First-principles data

| compound | system | theory | remark | result |
|---|---|---|---|---|
| *C₂H₂ → *CHC + *H over Mo(110) | - | RPBE//rev-vdW-DF2 | - | activation barrier from the adsorbed reactant 1.12 eV; energy of the transition state relative to the gas-phase reactant -2.30 eV |
| reaction Ru(CH3NC(CH2)NCH3)(Me-amd)(CO)2* → Ru(Me-amd)(CO)2* + CH3NC(CH2)NCH3* on Ru(10-11) | Me-amd: N,N'-dimethylacetamidinate | rev-vdW-DF2 | this method missed its lab check | activation barrier from the adsorbed reactant 0.72 eV |